Calculated properties

With PBEsol at r2SCAN's lattice, we obtain for an As substitutional on Ge next to H in an interstitial position in argutite (germanium oxide) (charge 0, C1 symmetry, local vibrational mode: the 2nd highest of 2, a bend or wag of H across its bond to O) a harmonic frequency of 1271 cm⁻¹.

With HSE06 at r2SCAN's lattice, we obtain for S on P's site next to interstitial H in zinc-blende InP (space group F-43m) (charge 0, C3v symmetry, local vibrational mode: the 2nd highest of 4 found about its light atoms, a bend or wag of H across its bond to In, 2-fold degenerate) (remark: the structure may be metastable in r2SCAN) an ω_harm (64-site cell, 1 k-point) of 734 cm⁻¹.

Calculations on the band of the O-H stretch of weakly hydrogen-bonded OH bonded to Si (the 3rd highest in wavenumber of 3 such; one mode per cell) at the reacting site after the step O-H* + HfCp2Cl2 → O-Hf(C5H5)2Cl* + HCl on α-cristobalite SiO2(101) with 4.9 single silanols per nm² (1.6 nm² cell) with PBEsol (remark: such values missed their lab check in r2SCAN+rVV10; the product may have lower forms) yield a harmonic vibrational frequency of 3501 cm⁻¹.

Calculations on the band of the Ga-N stretch of NH2 bonded to Ga (2 modes per cell) at the reacting site after the step N-H* + HfCl4 → N-HfCl3* + HCl on GaN(10-10) slab with a single H adsorbed on every top-layer N and a single NH₂ on every top-layer Ga (lateral cell size 1.0 nm²) with PBEsol (remark: the product may have lower forms) yield an intensity-weighted mean harmonic frequency of 607 cm⁻¹.

Calculations on the band of the bend of CH bonded to two C (mixed with the C-C stretch of CH bonded to two C; the 4th highest in wavenumber of 9 such; one mode per cell) at the reacting site after the step O-H* + SiPh(OMe)3 → O-SiPh(OMe)2* + MeOH on hydroxylated α-Al2O3(0001), with 15.3 bridging OH per nm² (1.4 nm² cell) with r2SCAN+rVV10 (remark: such values missed their lab check in r2SCAN+rVV10; the product may have lower forms) yield a harmonic vibrational frequency of 1093 cm⁻¹ and a harmonic freq. (deuterated, H → D) of 841 cm⁻¹.

Calculations on the band of the wag of H bonded to Ru and Si (the higher in wavenumber of 2 such; one mode per cell) at the reacting site before the step SiH3* → SiH2* + H* (earlier: SiH4 dissociates at its bond to H) on bare Ru(0001) surface (lateral cell size 1.0 nm²) with r2SCAN+rVV10 (remark: such values missed their lab check in r2SCAN+rVV10; other bonds also changed, which the equation doesn't show) yield a harmonic vibrational frequency of 393 cm⁻¹ and a harmonic freq. (deuterated, H → D) of 283 cm⁻¹.

Calculations on the band of the scissor of SH2 bonded to Zn (3 modes per cell) at the reacting site before the step S-H* + SiMe3(NMe2) → S-SiMe3* + HNMe2 on zincblende ZnS(110) surface with one H₂S adsorbed per surface Zn atom and 1/3 of the molecules dissociated to SH + H (lateral cell size 1.2 nm²) with rev-vdW-DF2 yield an intensity-weighted mean harmonic frequency of 1130 cm⁻¹.

Calculations on a C substitutional on O next to a Sr substitutional on Hf in ordered Hf₀.₅Zr₀.₅O₂ (space group #7) (polar orthorhombic phase, Hf and Zr in alternate (001) planes, charge -2, at a 4-fold site of O, C1 symmetry, local vibrational mode: the only one, an asymmetric Zr-C-Hf stretch) with PBEsol at r2SCAN's lattice (remark: its lab check passed, but had no case like this) yield a harmonic frequency of 855 cm⁻¹.